| formula | symmetry | system | theory | E_vac − EF [eV] | experimental value |
|---|---|---|---|---|---|
| Nb | Im-3m | (001) surface, 14.7 Å film | DFT (PBE) | 3.61 | work function = 4.02 eV (bcc, single crystal, (001) face) |
| BaSr | Cmmm | (010) surface, 13.4 Å film | revPBE+D3(BJ) | 2.47 | - |
| half-Heusler MnPtSb | - | (1 1 0) face, 8.8-Å-thick slab | DFT (LDA) | 4.65 | - |
| AuCoSi2 | Pmn21 | (1 0 0) face, 7.0-Å-thick slab | r2SCAN+rVV10 | 4.88 | - |